DFT results

tBuCOOH adsorbed on amorphous SiO2 with 4.1 Si-CH3 per nm², coverage 0.69 per nm², reacted: C6H13O2 (with CH3 from the surface, on Si) by ωB97M-V//r²SCAN+rVV10 (remark: not checked against measurements; one small patch, and a learned potential made the glass; other products may be lower) → reactive adsorption energy from the gas (negative if exothermic) -1.20 eV
bare Mo(110), Cl atom (bonded to 3 Mo of the surface; one of 2 alike) of reacted BCl3 (split into BCl (on Mo) and 2 × Cl (on Mo)), coverage 0.89 per nm² by RPBE ΔSCF on r²SCAN+rVV10 geometries (remark: not checked against measurements; other products may be lower) → core-level Cl 2p3/2 binding-energy shift (relative to Cl bonded to B in gaseous BCl3, after adding the adsorbate-free surface's work function) -2.93 eV
reaction 1/2 [NiCl2]2(g) + H2(g) → Ni(s) + 2 HCl(g) by RPBE//rev-vdW-DF2 (remark: this method missed its lab check, putting depositions too far uphill) → electronic reaction energy -0.63 eV, reaction free energy with each gas at 1 bar (200 °C) -0.80 eV, reaction free energy with each gas at 1 bar (300 °C) -0.84 eV, reaction free energy with each gas at 1 bar (400 °C) -0.88 eV
clean W(110), one impact of a neutral 35 eV Ar atom, at normal incidence, aiming point 0.1 Å from the highest W atom, line of incidence 0.10 Å from surface W and 1.48 Å from W at a depth of 2.1 Å, substrate at 0 K by RPBE molecular dynamics (remark: not checked against measurements; one trajectory, not a mean) → kinetic energy of the reflected Ar 17.23 eV, share of its energy that the reflected Ar keeps 49.2 %
reaction Al(CH3CH(CH2)CH3)3Br* → Al(CH3CH(CH2)CH3)2Br* + CH3CH(CH2)CH3* on Al-terminated γ-TiAl(110) by RPBE//rev-vdW-DF2 (remark: no saddle was found on the path) → energy of the proposed path's top above the adsorbed reactant 0.49 eV
the reaction BHN(C(CH3)(NCH3))(CH3)* → BN(C(CH3)(NCH3))(CH3)* + H* on Cu(111) by harmonic transition-state theory on optB88-vdW//rev-vdW-DF2 (remark: the same calculation in rev-vdW-DF2 missed its lab check on barriers) → log10 of the forward rate constant in s⁻¹ (200 °C) 10.9, log10 of the forward rate constant in s⁻¹ (300 °C) 11.4, log10 of the forward rate constant in s⁻¹ (400 °C) 11.8, log10 of the backward rate constant in s⁻¹ (300 °C, per site at unit coverages) 10.4
amorphous indium gallium zinc oxide with an atomic ratio of In:Ga:Zn = 2:2:1, Ga atom (bonded to 5 O at 1.82 to 2.10 Å), defect-free, melt-quenched sample 7 by HSE06 on r²SCAN geometries (remark: such values missed their lab check; a learned potential made the glass) → quadrupole coupling C_Q of ⁷¹Ga 13.9 MHz
4H-SiC, Co interstitial (Coᵢ), total spin moment of 2 μB in the +1 charge state and 1 μB in the 0 charge state, with a metastable structure in the +1 charge state by HISS (remark: one charge is never the lowest (negative U); such values missed their lab check) → relaxation energy (charge +1, from the geometry of charge 0) 0.51 eV, Huang Rhys factor (charge +1, from the geometry of charge 0) 13, effective phonon energy (charge +1, along the +1/0 configuration coordinate) 34 meV, relaxation energy (charge 0, from the geometry of charge +1) 0.49 eV, Huang Rhys factor (charge 0, from the geometry of charge +1) 13, effective phonon energy (charge 0, along the +1/0 configuration coordinate) 34 meV
amorphous HfO2 between TiN(001) electrodes with 5.2 more O per nm², added O atom (bonded to 5 Ti at 2.07 to 2.26 Å; in the electrode's outer plane) at O on N's site (in the electrode's outer plane) in a stack by LAK ΔSCF on r²SCAN geometries (remark: atoms' shifts narrowly missed their lab check; one small model of the interface; the stack has a lower, rebuilt form; the oxide's binding energies are probably too high) → core-level O 1s binding energy (from the Fermi level, calibrated to one measured line) 530.64 eV
reaction Ru(tmm)(CO)3* → Ru(CH2C(CH)CH2)(CO)3* + H* on Al-terminated RuAl(100), tmm: trimethylenemethane by harmonic transition-state theory on optB88-vdW//rev-vdW-DF2 (remark: the same calculation in rev-vdW-DF2 missed its lab check on barriers) → log10 of the forward rate constant in s⁻¹ (200 °C) 0.4, log10 of the forward rate constant in s⁻¹ (300 °C) 2.6, log10 of the forward rate constant in s⁻¹ (400 °C) 4.1, log10 of the backward rate constant in s⁻¹ (300 °C, per site at unit coverages) -9.8, log10 of the reaction probability per collision from the gas (300 °C) -0.6
O vacancy with added NH near the interface of amorphous HfO₂ on amorphous In₂O₃, a-HfO₂ side of interface 1, d = 0.0 Å by HSE (remark: one site in one model; this method missed its lab check) → isotropic N-14 hyperfine coupling of the atom with the most spin (charge state +1) 23.5 MHz
clean Ru(0001), surface Ru atom (bonded to 9 Ru, and to F of the adsorbate; level with the adsorbate-free surface's top heavy atom; one of 2 alike) beside intact adsorbed hexafluorobutadiene, θ = 0.99 nm⁻² by RPBE ΔSCF on r²SCAN+rVV10 geometries (remark: its lab check passed, but had no case like this) → core-level Ru 3d5/2 binding energy (from the Fermi level, calibrated to one measured line) 279.68 eV, core-level Ru 3d5/2 binding-energy shift (relative to the substrate's own line) -0.31 eV
amorphous HfO2 with 6.7 OH per nm², reaction O-H* + butanal → O-(butanal·H)*, 1.19 nm² cell, gas at 10 Pa by transition-state theory on optB88-vdW//r²SCAN+rVV10 (remark: r2SCAN+rVV10 missed its lab check on sticking probabilities; one patch of a glass that a learned potential made; other bonds change too; with estimated vibrations) → log10 of the rate constant of the reaction from the adsorbed state in s⁻¹ (250 °C) 3.8
the reaction SiFCH3* → CH3* + SiF* on Si-terminated hexagonal MoSi2(10-11) by harmonic transition-state theory on optB88-vdW//rev-vdW-DF2 (remark: the same calculation in rev-vdW-DF2 missed its lab check on barriers) → log10 of the forward rate constant in s⁻¹ (200 °C) 0.1, log10 of the forward rate constant in s⁻¹ (300 °C) 2.2, log10 of the forward rate constant in s⁻¹ (400 °C) 3.7, log10 of the backward rate constant in s⁻¹ (300 °C, per site at unit coverages) 2.2
melt-quenched amorphous InGaZnO₄ (quench rate 270 K/ps), O atom (bonded to 1 Ga and 3 Zn; to 1 Ga and 2 Zn without the defect; 3.68 Å from the defect) at an O vacancy holding two H (charge +2; as one H on metal and a hydroxyl; the missing O was bonded to 1 In, 1 Ga and 2 Zn; nearest metals Ga at 1.8 Å, Zn at 2.1 Å, In at 2.3 Å, Zn at 2.5 Å and Zn at 3.3 Å) by LAK on r²SCAN geometries (remark: such values missed their lab check; a learned potential made the glass) → quadrupole coupling C_Q of ¹⁷O -3.83 MHz
the reaction Ir(CH2CHCH2)(CO)3* + O* → Ir(CH2CCH2)(CO)3* + OH* on Ir(211) by rev-vdW-DF2 (remark: this method missed its lab check; the barrier may be far too high, as the path may not begin at the reactant's lowest pose; probably too high; only an estimate, as no saddle converged) → activation barrier from the separately adsorbed reactants 0.71 eV
bcc-Mo(110)/B1-TaC(001)/bcc-Mo(110) trilayer with 4 atomic layers of TaC, stack listed bottom to top, 7:5:7 surface unit cells, maximum strain 0.8%, twist between close-packed rows of successive crystals 9° then 9° by PBEsol + Landauer transport (remark: the same calculation in r2SCAN missed its lab check on sharp joins of pure metals; an idealized interface) → specific resistance 2.51 fΩ m², mean electron reflection probability 75.0 %, Landauer conductance per area 0.2984 ×10¹⁵ S/m²
adsorbed hydrogen atom on a rhodium (111) surface already bearing 2.5 acetylacetonate groups per square nanometer, 1.57 nm² cell, acac: acetylacetonate by rev-vdW-DF2 → shortest bond from adsorbate H to surface Rh 1.82 Å
ZnO (wurtzite, [V_O] = 6.25% of O sites, uncompensated), σ = 0, Zn₄₈O₄₅ supercell by LDA (remark: not checked against measurements) → electromechanical coupling kt² 6.5 %
aqueous-phase [AsO₂(OH)₂]−, tetrahedral geometry, singlet state by ωB97M-V/SMD//B3LYP-D4 with 12 explicit outer waters → mean total intrinsic atomic orbital charge on the outer waters -0.29 e
sinoite (Si₂N₂O), H–vacancy defect pair (Hᵢ–V_O), charge -2, spin 1/2, about C1 symmetry, nucleus: Si with 1 O at 1.64 Å and 3 N at 1.70 to 1.74 Å, 4.66 Å from the atom with the most spin by HSE (remark: the isotropic part lacks core polarization) → principal ²⁹Si hyperfine value (smallest in size) -24.5 MHz, principal ²⁹Si hyperfine value (middle in size) -24.8 MHz, principal ²⁹Si hyperfine value (largest in size) -30.0 MHz
bare TiN(100), ordered monolayer of the alkyne C6H10 (R-C≡CH → RCC* + ½ H2, R = butyl), 3.2 molecules per nm², 2 per cell by optB88-vdW on rev-vdW-DF2 geometries (remark: not checked against measurements) → reaction energy per molecule (from the uncoated surface and the gas, negative if favourable) -0.91 eV
β-Si3N4(0001) with 6.0 Cl and 6.0 NH per nm², band of the bend of NH bonded to two Si (mixed with the antisymmetric Si-N stretch of NH bonded to two Si; 9 modes per cell), lateral cell size 1.5 nm² by rev-vdW-DF2 (remark: not checked against measurements) → infrared intensity (per cell, field normal to the surface) 91 km/mol
the aqueous conversion of [Bi(C6H4O2)(H2O)3]⁺ (roughly square pyramidal, singlet, ligand bound by 2 phenolic O) to [Bi(C6H4O2)(H2O)5]⁺ (pentagonal bipyramidal, singlet, ligand bound by 2 phenolic O), balanced by liquid water; ligand, in any protonation state: catecholate by ωB97M-V/SMD//B3LYP-D4 with no outer waters (remark: not checked against measurements) → standard Gibbs energy change at 25 °C 6.2 kJ/mol
wurtzite ZnO with 16.7% Sr on the cation sublattice, fully relaxed, single Zn₄₀Sr₈O₄₈ SQS by r²SCAN+rVV10 (remark: this method missed its lab check) → optical permittivity perpendicular to c 4.16, optical permittivity along c 4.19
interfacial Si in the Ru(0001)/Ti-TiN(111) coincidence interface (Ti-terminated TiN), interfacial solute density of one atom per 1.01 nm², 16:13 surface cells in coincidence at 13.9°, TiN side strained by 0.3% and 0.3% by r²SCAN (remark: not checked against measurements; an idealized interface, with no sites tried inside the TiN; the conductor would break within itself first) → free-surface segregation energy from a substitutional site in bulk Ru (negative if bound) (solute on the Ru fracture surface) -1.16 eV
K–Hg pair (neutral atoms, isolated), spin-polarized (unrestricted), lowest state found by scalar-relativistic r²SCAN → net number of unpaired spins (0.3 Å apart) 1, net number of unpaired spins (0.35 Å apart) 1, net number of unpaired spins (0.4 Å apart) 1, net number of unpaired spins (0.45 Å apart) 1, net number of unpaired spins (0.5 Å apart) 3, net number of unpaired spins (0.6 Å apart) 3
amorphous Si₄₄N₆₂H₂₆ (a model of SiN:H at 20 at.% H concentration), one NO molecule by r²SCAN+rVV10 (remark: not checked against measurements; the glass is a bond-switching model; the search can miss sites where the gas takes an electron or reacts; for the intact gas, which may also react with the glass; in some cells the gas is partly an ion, which semilocal DFT favours, or the gas reacts beyond the saddle, or some of the gas's spin passes to the glass, or a lower site may be missing) → barrier to diffusion (highest point of the easiest path through the glass, relative to the lowest site, median over 5 cells) 1.75 eV, barrier to diffusion with zero-point energy (highest point of the easiest path through the glass, relative to the lowest site, median over 5 cells) 1.77 eV
tetragonal (P42/nmc) phase of Hf₀.₅Zr₀.₅O₂ doped with Zn on 3.12% of cation sites, with 1.56% of the O sites vacant for charge compensation, in-plane cell vectors of the polar phase's (001) plane scaled by -2% biaxial strain, own orientation of lowest energy, one special quasi-random Zr₁₆Hf₁₅ZnO₆₃ cell by r²SCAN+rVV10 (remark: not checked against measurements) → shortest edge of the pseudocubic cell 4.937 Å, middle edge of the pseudocubic cell 5.138 Å, longest edge of the pseudocubic cell 5.204 Å
bare NiAl(110), surface Ni atom (bonded to 6 Al and 4 Ni, and to C of the adsorbate; level with the adsorbate-free surface's top heavy atom; one of 2 alike) beside intact adsorbed Cr(CO)6, coverage 1.08 per nm² by r²SCAN on r²SCAN+rVV10 geometries (remark: at best metastable, as a reacted form is lower) → Bader charge of Ni (ground state) -1.21 e, Bader charge of Ni (with the core hole, counting its charge) -0.56 e
a-Al₂O₃ functionalized with OH at 7.2 groups/nm², C atom (bonded to O and 3 C) of intact adsorbed tBuOH, θ = 0.90 nm⁻² by HSE06 ΔSCF on r²SCAN+rVV10 geometries (remark: not checked against measurements; one small patch, and a learned potential made the glass; the surface is metastable, as it has a lower form) → core-level C 1s binding-energy shift (relative to C bonded to O and 3 C in gaseous tBuOH) 0.67 eV
ordered inverse spinel Zn₂SnO₄ in P4₁22, No. 91, Au atom occupying a Zn lattice site (Au_Zn), 4c Wyckoff site, 4 O neighbors, mean distance 1.99 Å by HSE (remark: the carriers may be the host's own; a charge may not be stable; a further charge may be stable) → highest stable charge 3 e